anatase O<sub>2</sub>Ti, Ti-site vanadium, charge 0, spin 1/2, about Cs symmetry, nucleus: Ti with 6 O at 1.90 to 1.99 Å, 3.01 Å from the atom with the most spin, mean of 2 alike by r²SCAN on HSE06 geometries (remark: hardly checked against measurements for such a metal; in a test radical the isotropic part was over 25% off the all-electron value) → ⁴⁷Ti isotropic hyperfine coupling constant -5.03 MHz, dipolar hyperfine constant T for ⁴⁷Ti (A∥ = a<sub>iso</sub> + 2T) -0.30 MHz
B<sub>2</sub>Ta [P6/mmm], vacancy-mediated Ge diffusion, on Ta's site, paired with a vacancy of Ta by optB86b-vdW on r²SCAN geometries (remark: the same calculation in r2SCAN missed its lab check) → diffusion activation energy at constant vacancy concentration 4.50 eV
reaction C<sub>2</sub>H<sub>5</sub>* → CH<sub>3</sub>* + CH<sub>2</sub>* on Al/Cu-terminated η2-CuAl(001) (axes b < c < a) by rev-vdW-DF2 (remark: not checked against measurements) → Δ<sub>r</sub>E for separately adsorbed species 0.05 eV
gaseous Nb(NtBu), name: (tert-butylimido)niobium by binary-encounter-Bethe (BEB) theory on G0W0 levels//ωB97X-D3(BJ) (remark: not checked against measurements) → electron-impact ionization rate constant (Maxwellian EEDF, T<sub>e</sub> = 2 eV) 2.6e-15 m³/s, electron-impact ionization rate constant (Maxwellian EEDF, T<sub>e</sub> = 3 eV) 1.2e-14 m³/s, electron-impact ionization rate constant (Maxwellian EEDF, T<sub>e</sub> = 5 eV) 5.1e-14 m³/s, electron-impact ionization rate constant (Maxwellian EEDF, T<sub>e</sub> = 10 eV) 1.9e-13 m³/s
α-cristobalite SiO2(101) with 4.9 single silanols per nm², band of the Hf-O stretch of OH bonded to Hf and Zr (mixed with the skeletal bend at Zr bonded to three Cl and two O; one mode per cell) at the reacting site after the step Hf-O-H* + ZrCl4 → Hf-O-ZrCl3* + HCl (earlier: HfCl4 binds at O-H and loses Cl as HCl, then H2O replaces the grafted group's Cl with OH, releasing HCl (three times)), 1.6 nm² cell by rev-vdW-DF2 (remark: such values missed their lab check in r2SCAN+rVV10; the product may have lower forms) → ω<sub>harm</sub> 522 cm-1
wurtzite GaN, As<sub>N</sub>–Li<sub>Ga</sub> pair, charge -1, spin 1/2, about C3v symmetry, nucleus: Li with 3 N at 1.96 Å, 1 As at 2.39 Å and 3 Ga at 2.64 Å, part of the defect, 2.39 Å from the atom with the most spin by HSE06 → ⁷Li principal hyperfine coupling constant of smallest magnitude -0.19 MHz, ⁷Li A-tensor eigenvalue with the second-largest absolute value -6.55 MHz, largest-magnitude principal component of the ⁷Li HFC tensor -6.55 MHz
sapphire (Al<sub>2</sub>O<sub>3</sub>), Y<sub>Al</sub>–Y<sub>Al</sub> pair, in its lowest form at each charge by r²SCAN (remark: not checked against measurements) → relaxation volume of the defect with charge 0 25.6 Å³, slope of the defect formation energy versus biaxial strain in the (001) plane (tensile positive) for charge state 0 -870 meV/%, strain derivative of the defect formation energy for uniaxial stress along [100] (tensile strain positive), charge state 0, minimum over defect orientations -321 meV/%, rate of change of the formation energy with uniaxial-stress tensile strain along [100], q = 0, highest value over orientations -300 meV/%
monoclinic O<sub>2</sub>Zr [P2<sub>1</sub>/c], Ti<sub>Zr</sub>–Vac<sub>O</sub> pair, in its lowest form at each charge by r²SCAN (remark: the supercell may bias an open shell's anisotropy; not checked against measurements) → minimum principal component of the elastic dipole tensor, charge state +1, Fermi level at the valence band maximum (positive for expansion) -10.9 eV, intermediate principal double-force moment of the defect (elastic dipole, positive = expansive), charge +1, Fermi level at the top of the valence band -4.2 eV, P<sub>1</sub> in the +1 charge state for E<sub>F</sub> = E<sub>v</sub> (elastic dipole principal values ordered P<sub>1</sub> ≥ P<sub>2</sub> ≥ P<sub>3</sub>, positive for dilatation of the crystal) -3.0 eV
bare Mo(110), band of the up-and-down vibration of H bonded to three Mo (mixed with the in-plane vibration of H bonded to three Mo; one mode per cell) at the reacting site before the step Et* + H* → C2H6 (earlier: C2H6 dissociates at a bond to H), 1.1 nm² cell by PBEsol (remark: such values missed their lab check in r2SCAN+rVV10) → ω<sub>harm</sub> 1126 cm-1
gaseous SiH3(dmp), name: (3-dimethylaminopropyl)silane by binary-encounter-Bethe (BEB) theory on Hartree-Fock orbitals with an ωB97M-V threshold (remark: this method missed its lab check) → σ<sub>max</sub> (total electron-impact ionization) 19.7 Å²
2H-AlN, point defect Au<sub>Al</sub>, charge 0, spin 1, about C1 symmetry, nucleus: Al with 4 N at 1.86 to 1.89 Å, 3.25 Å from the atom with the most spin by DD-PBE0 on HSE06 geometries → ²⁷Al C<sub>Q</sub> -2.70 MHz, spin-up minus spin-down electron count in the atom's Voronoi cell 0.001 electrons
amorphous In-Ga-Zn-O (In:Ga:Zn = 2:1:3), O atom (bonded to 1 In and 2 Zn; 3.39 Å from the defect) at interstitial H (charge +1; as a hydroxyl; nearest metals Ga at 2.2 Å, Zn at 2.4 Å, Zn at 2.6 Å, Ga at 2.9 Å and In at 2.9 Å) by r²SCAN (remark: such values missed their lab check; a learned potential made the glass) → ¹⁷O quadrupolar coupling constant C_Q 5.44 MHz, EFG asymmetry parameter η 0.52
amorphous Ga-Zn oxide (Ga:Zn = 1:2), Ga atom (bonded to 4 O at 1.83 to 1.85 Å), defect-free, quenched sample 7 by r²SCAN (remark: such values missed their lab check; a learned potential made the glass) → ⁷¹Ga C_Q 4.6 MHz, EFG asymmetry parameter η 0.89
non-crystalline In-Ga oxide of metal composition In:Ga = 1:1, Ga atom (bonded to 4 O; 3.42 Å from the defect) at interstitial H (charge -1; as a hydroxyl; nearest metals Ga at 2.3 Å, Ga at 2.6 Å, In at 2.6 Å, In at 2.9 Å and Ga at 3.1 Å) by r²SCAN (remark: such values missed their lab check; a learned potential made the glass; metals trap two of the electrons, and in HSE06 such forms are almost never as stable as charge +1; includes a lasting rearrangement of the glass) → ⁷¹Ga C_Q 12.4 MHz, EFG asymmetry parameter η 0.06
Os [P63/mmc], F trapped at a vacancy, F next to 3 Os, including the vacancy's formation, F taken from HF with release of H2 by r²SCAN+rVV10 on rescaled r²SCAN geometries (remark: not checked against measurements) → dissolution energy neglecting zero-point vibrations 5.80 eV, ZPE-corrected solution energy (ZPE from r2SCAN) 5.74 eV
diffusion of fluorine along the Σ3 (111)[1-10] symmetrical tilt grain boundary in face-centered cubic copper by r²SCAN (remark: this method missed its lab check) → solute segregation energy from the preferred site in bulk copper (negative for binding) 0.00 eV